{"formula": "Yb5Ir3", "sg": "P4/ncc", "xc": "r2SCAN", "V/N [Å^3/atom]": 22.5}